DFT results

Al₂O₁₁Sn₄ (No. 2) / HSE06+D3(BJ) / electron effective mass 0.32 electron masses
Ba₂C₄CaCdO₁₂ (No. 6) / DFT (PBEsol) / electron effective mass 0.97 electron masses
BeSeTeZn (No. 26) / DFT (PBEsol) / electron effective mass 0.30 electron masses
Al₅As₂P₂Sb (No. 160) / DFT-LDA / electron effective mass 0.33 electron masses
BaAs (P-62m) / DFT (r2SCAN) / electron effective mass 0.28 electron masses
AgCuSSiTe₃Zn (No. 1) / HISS (remark: doubtful) / electron effective mass 0.27 electron masses
Cd₂Rb₂SnTe₄ (No. 12) / DFT-LDA / electron effective mass 0.25 electron masses
Au₃NaTe₄Ti (No. 215) / DFT (r2SCAN) / electron effective mass 0.37 electron masses
Cd4MgSeTe4 (I-4m2) / DFT (PBEsol) / electron effective mass 0.08 electron masses
Cs2Au2ZrS3Se (P1) / DFT (PBEsol) / electron effective mass 0.28 electron masses
Rb2HgSe2 (I4/mmm) / SOGGA11 / electron effective mass 0.59 electron masses
Sr4CaS5 (I4/mmm) / hybrid DFT (HSE06) (remark: doubtful) / electron effective mass 0.41 electron masses